Computed values

We ran r2SCAN on an In atom (bonded to 6 O; 2.62 Å from the defect) at interstitial H (charge +1; as a hydroxyl; nearest metals In at 2.4 Å, In at 2.6 Å, Ga at 2.9 Å, In at 3.0 Å and Ga at 3.1 Å) in am-InGaZnO4 (remark: such values missed their lab check, which had only other elements; a learned potential made the glass) and found that its quadrupole coupling C_Q of ¹¹⁵In is -207 MHz and its field-gradient asymmetry η is 0.89.